When the gas-phase dissociative electron attachment e⁻ + CoO(OH)2 → CoO(OH)⁻ + OH is calculated with PBE0-D3(BJ)//ωB97X-D3(BJ) (remark: not checked against measurements), the reaction threshold energy from thermochemistry at 0 K is -0.08 eV.

We ran CCSD(T)//ωB97X-D3(BJ) on the gas-phase dipolar dissociation e⁻ + Ta(OH) → Ta⁺ + OH⁻ + e⁻ (remark: not checked against measurements; spin-contaminated; an atom's spin-orbit lowering may be too small) and found that its reaction threshold energy from thermochemistry at 0 K is 10.65 eV.